We ran LAK on HfPb2GeO8 (Imm2) and found that its conduction-band effective mass is 0.20 m₀.